Calculated properties

a-SiO2 with 4.1 Si-CH3 groups/nm², etch step (*O)2Si(CH3)2 + H2O(g) → (*O)Si(CH3)2(OH) + *OH (H2O breaking the Si-O back bond), site: Si, initial bonds: O 1.64 Å, O 1.65 Å, C 1.84 Å, C 1.85 Å, bond broken: 1.64 Å, cell area: 1.45 nm²
functional: r²SCAN+rVV10
remark: this method missed its lab check on barriers; a higher saddle may lie on the way; may include the release of crowding strain; one patch of a glass that a learned potential made; one site of one small amorphous model
E_act (adsorbed reactants → TS): 1.50 eV
transition-state energy relative to the separated reactants: 1.07 eV
backward activation energy Ea,b: 1.47 eV

F-Si(100) surface (2×1, 1 F on each dimer atom), etch step (*Ge)(*Si)(*SiF)SiF + HF(g) → (*Ge)(*SiF)SiF2 + *SiH (HF breaking the Si-Si back bond; Ge in place of one of the site's Si neighbours), A_cell = 1.18 nm²
functional: HSE06-D3(BJ)//r²SCAN+rVV10 with a ωB97M-V cluster correction
remark: r2SCAN+rVV10 missed its lab check on barriers
E_act (adsorbed reactants → TS): 1.71 eV
transition-state energy relative to the separated reactants: 1.35 eV
backward activation energy Ea,b: 2.15 eV